DFT results

crystal, space group, system, method, result
AlRu2Sc, Fm-3m, spin-orbit: if heavy, "phonons alone in r2SCAN, at 300 K", "phonon-limited electrical resistivity at 300 K 20.24 μΩ·cm; electron λ_mfp (300 K, r2SCAN, any SOC correction applied) 3.6 nm"
C2SiTi4, P63/mmc, spin-orbit: if heavy, "phonons alone in r2SCAN, at 300 K", "phonon-limited electrical resistivity at 300 K 36.97 μΩ·cm; electron λ_mfp (300 K, r2SCAN, any SOC correction applied) 5.1 nm"
BCuNi2, Cmcm, spin-orbit: if heavy, "phonons alone in r2SCAN, at 300 K", "phonon-limited electrical resistivity at 300 K 10.98 μΩ·cm; electron λ_mfp (300 K, r2SCAN, any SOC correction applied) 8.1 nm"
Co3Mn2Si, Cmmm, -, "phonons alone in PBEsol, with the spins held in order, at 300 K", phonon-limited electrical resistivity at 300 K 31.38 μΩ·cm
Ba2In7Ge, P4mm, spin-orbit: if heavy, "phonons alone in r2SCAN, at 300 K", "phonon-limited electrical resistivity at 300 K 41.76 μΩ·cm; electron λ_mfp (300 K, r2SCAN, any SOC correction applied) 7.1 nm"
LaHfPd6, Fm-3m, spin-orbit: if heavy, "the Boltzmann equation for a metal (on r2SCAN's electron-phonon coupling, with PBEsol's spin-orbit correction)", "phonon-limited electrical resistivity at 300 K 6.13 μΩ·cm; lowest principal value of ρ_e-ph at 300 K from r2SCAN with any correction for spin-orbit interaction 6.13 μΩ·cm; resistivity anisotropy ρ_max/ρ_min (r2SCAN, with any spin-orbit correction) 1.00; electron λ_mfp (300 K, r2SCAN, any SOC correction applied) 49.3 nm; Drude relaxation time at 300 K (r2SCAN, with any spin-orbit correction) 53.4 fs; ρ(300 K) for 8 nm × 8 nm wire (r2SCAN, SOC-corrected where applicable) 19.4 μΩ·cm"
Y3P2Se, C2/m, spin-orbit: if heavy, "phonons alone in r2SCAN, at 300 K", "phonon-limited electrical resistivity at 300 K 15.67 μΩ·cm; electron λ_mfp (300 K, r2SCAN, any SOC correction applied) 13.9 nm"
Co3Ge2Mn, P-3m1, -, "phonons alone in PBEsol, with the spins held in order, at 300 K", phonon-limited electrical resistivity at 300 K 19.49 μΩ·cm
Sc4GeTe3, Pm-3m, spin-orbit: if heavy, "the Boltzmann equation for a metal (on r2SCAN's electron-phonon coupling, with PBEsol's spin-orbit correction)", "phonon-limited electrical resistivity at 300 K 33.56 μΩ·cm; lowest principal value of ρ_e-ph at 300 K from r2SCAN with any correction for spin-orbit interaction 33.56 μΩ·cm; resistivity anisotropy ρ_max/ρ_min (r2SCAN, with any spin-orbit correction) 1.00; electron λ_mfp (300 K, r2SCAN, any SOC correction applied) 5.6 nm; Drude relaxation time at 300 K (r2SCAN, with any spin-orbit correction) 9.2 fs; ρ(300 K) for 8 nm × 8 nm wire (r2SCAN, SOC-corrected where applicable) 44.7 μΩ·cm"
Hf4N3, R-3m, spin-orbit: if heavy, "the Boltzmann equation for a metal (on r2SCAN's electron-phonon coupling, with PBEsol's spin-orbit correction)", "phonon-limited electrical resistivity at 300 K 35.98 μΩ·cm; lowest principal value of ρ_e-ph at 300 K from r2SCAN with any correction for spin-orbit interaction 28.17 μΩ·cm; resistivity anisotropy ρ_max/ρ_min (r2SCAN, with any spin-orbit correction) 1.48; electron λ_mfp (300 K, r2SCAN, any SOC correction applied) 4.6 nm; Drude relaxation time at 300 K (r2SCAN, with any spin-orbit correction) 7.8 fs; ρ(300 K) for 8 nm × 8 nm wire (r2SCAN, SOC-corrected where applicable) 44.4 μΩ·cm"
CaHf3N4, R-3m, spin-orbit: if heavy, "the Boltzmann equation for a metal (on r2SCAN's electron-phonon coupling, with PBEsol's spin-orbit correction)", "phonon-limited electrical resistivity at 300 K 33.17 μΩ·cm; lowest principal value of ρ_e-ph at 300 K from r2SCAN with any correction for spin-orbit interaction 31.46 μΩ·cm; resistivity anisotropy ρ_max/ρ_min (r2SCAN, with any spin-orbit correction) 1.18; electron λ_mfp (300 K, r2SCAN, any SOC correction applied) 5.7 nm; Drude relaxation time at 300 K (r2SCAN, with any spin-orbit correction) 6.0 fs; ρ(300 K) for 8 nm × 8 nm wire (r2SCAN, SOC-corrected where applicable) 46.9 μΩ·cm"
Y5Se4S, R-3m, spin-orbit: if heavy, "phonons alone in r2SCAN, at 300 K", "phonon-limited electrical resistivity at 300 K 47.97 μΩ·cm; electron λ_mfp (300 K, r2SCAN, any SOC correction applied) 3.0 nm"
V7Pd, Im-3m, spin-orbit: if heavy, "phonons alone in r2SCAN, at 300 K", "phonon-limited electrical resistivity at 300 K 30.83 μΩ·cm; electron λ_mfp (300 K, r2SCAN, any SOC correction applied) 4.1 nm"
N5ThY4, C2/m, spin-orbit: if heavy, "the Boltzmann equation for a metal (on r2SCAN's electron-phonon coupling, with PBEsol's spin-orbit correction)", "phonon-limited electrical resistivity at 300 K 19.88 μΩ·cm; lowest principal value of ρ_e-ph at 300 K from r2SCAN with any correction for spin-orbit interaction 18.78 μΩ·cm; resistivity anisotropy ρ_max/ρ_min (r2SCAN, with any spin-orbit correction) 1.13; electron λ_mfp (300 K, r2SCAN, any SOC correction applied) 12.6 nm; Drude relaxation time at 300 K (r2SCAN, with any spin-orbit correction) 15.5 fs; ρ(300 K) for 8 nm × 8 nm wire (r2SCAN, SOC-corrected where applicable) 48.2 μΩ·cm"
Mo8Ta, I4/mmm, spin-orbit: if heavy, "the Boltzmann equation for a metal (on r2SCAN's electron-phonon coupling, with PBEsol's spin-orbit correction)", "phonon-limited electrical resistivity at 300 K 7.00 μΩ·cm; lowest principal value of ρ_e-ph at 300 K from r2SCAN with any correction for spin-orbit interaction 6.22 μΩ·cm; resistivity anisotropy ρ_max/ρ_min (r2SCAN, with any spin-orbit correction) 1.49; electronic mean free path ℓ at T = 300 K 19.2 nm; Drude relaxation time at 300 K (r2SCAN, with any spin-orbit correction) 20.6 fs; ρ(300 K) for 8 nm × 8 nm wire (r2SCAN, SOC-corrected where applicable) 18.9 μΩ·cm"
MgRu4Sc3, Im-3m, spin-orbit: if heavy, "phonons alone in r2SCAN, at 300 K", phonon-limited electrical resistivity at 300 K 18.57 μΩ·cm; electronic mean free path ℓ at T = 300 K 4.1 nm
LaMg4Pd, Cmcm, spin-orbit: if heavy, "phonons alone in r2SCAN, at 300 K", "phonon-limited electrical resistivity at 300 K 41.51 μΩ·cm; electron λ_mfp (300 K, r2SCAN, any SOC correction applied) 4.3 nm"
BiTc2Ti, Fm-3m, spin-orbit: if heavy, "the Boltzmann equation for a metal (on r2SCAN's electron-phonon coupling, with PBEsol's spin-orbit correction)", "phonon-limited electrical resistivity at 300 K 16.13 μΩ·cm; lowest principal value of ρ_e-ph at 300 K from r2SCAN with any correction for spin-orbit interaction 16.13 μΩ·cm; resistivity anisotropy ρ_max/ρ_min (r2SCAN, with any spin-orbit correction) 1.00; electron λ_mfp (300 K, r2SCAN, any SOC correction applied) 8.5 nm; Drude relaxation time at 300 K (r2SCAN, with any spin-orbit correction) 19.0 fs; ρ(300 K) for 8 nm × 8 nm wire (r2SCAN, SOC-corrected where applicable) 29.2 μΩ·cm"
CdIn5Tm2, P4/mmm, spin-orbit: if heavy, "phonons alone in r2SCAN, at 300 K", "phonon-limited electrical resistivity at 300 K 13.02 μΩ·cm; electron λ_mfp (300 K, r2SCAN, any SOC correction applied) 12.1 nm"
AsSe2Y3, C2/m, spin-orbit: if heavy, "phonons alone in r2SCAN, at 300 K", "phonon-limited electrical resistivity at 300 K 23.77 μΩ·cm; electron λ_mfp (300 K, r2SCAN, any SOC correction applied) 7.3 nm"
MgPd2Sn2, P-3m1, spin-orbit: if heavy, "the Boltzmann equation for a metal (on r2SCAN's electron-phonon coupling, with PBEsol's spin-orbit correction)", "phonon-limited electrical resistivity at 300 K 10.64 μΩ·cm; lowest principal value of ρ_e-ph at 300 K from r2SCAN with any correction for spin-orbit interaction 7.40 μΩ·cm; resistivity anisotropy ρ_max/ρ_min (r2SCAN, with any spin-orbit correction) 1.84; electron λ_mfp (300 K, r2SCAN, any SOC correction applied) 20.9 nm; Drude relaxation time at 300 K (r2SCAN, with any spin-orbit correction) 20.3 fs; ρ(300 K) for 8 nm × 8 nm wire (r2SCAN, SOC-corrected where applicable) 20.1 μΩ·cm"
GaRhSc2, Fm-3m, spin-orbit: if heavy, "phonons alone in r2SCAN, at 300 K", "phonon-limited electrical resistivity at 300 K 24.63 μΩ·cm; electron λ_mfp (300 K, r2SCAN, any SOC correction applied) 4.6 nm"
Ba2Ge3Pt, P6/mmm, spin-orbit: if heavy, "the Boltzmann equation for a metal (on r2SCAN's electron-phonon coupling, with PBEsol's spin-orbit correction)", "phonon-limited electrical resistivity at 300 K 92.07 μΩ·cm; lowest principal value of ρ_e-ph at 300 K from r2SCAN with any correction for spin-orbit interaction 74.38 μΩ·cm; resistivity anisotropy ρ_max/ρ_min (r2SCAN, with any spin-orbit correction) 2.36; electron λ_mfp (300 K, r2SCAN, any SOC correction applied) 4.5 nm; Drude relaxation time at 300 K (r2SCAN, with any spin-orbit correction) 10.2 fs; ρ(300 K) for 8 nm × 8 nm wire (r2SCAN, SOC-corrected where applicable) 101.0 μΩ·cm"
C3Mo2Ti2, R-3m, spin-orbit: if heavy, "phonons alone in r2SCAN, at 300 K", "phonon-limited electrical resistivity at 300 K 29.70 μΩ·cm; electron λ_mfp (300 K, r2SCAN, any SOC correction applied) 3.8 nm"